DFT (r2SCAN) run on Mo5Re in P21/m, slab: large finished: r²SCAN adsorption energy of H2O = -0.74 eV, r²SCAN adsorption energy of NH3 = -1.15 eV, r²SCAN relative adsorption energy ΔΔE_ads(H2O − NH3) = 0.42 eV
DFT (r2SCAN) run on Nd2HfBO2N3 in Pnma, (130) surface finished: E_surf = 1.11 J m⁻²
hybrid DFT (HSE06) run on Hg8MoP15 in Cm finished: theoretical energy band gap = 0.00 eV
revTPSS run on NbNi2 in Immm finished: volume = 12.7 Å3/atom
DFT (PBEsol) run on C6F4Hg2Ti9 in P-31m finished: D_calc = 5.48 g/cm³, energy above the lowest-energy combination of other phases = 64 meV per atom, total DOS at the Fermi energy = 0.27 per eV per atom
DD-RSH-CAM with spin-orbit coupling run on As2BeGe in I-42d finished: theoretical energy band gap = 1.17 eV
DFT (r2SCAN) run on BiC2Hf3Zn in C2/m finished: D_calc = 11.63 g/cm³, cohesive energy (E_coh) = 6.21 eV/atom, total DOS at the Fermi energy = 0.169 per eV per atom
r2SCAN+U run on O12V4Zr in R-3 finished: bulk modulus B = 33 GPa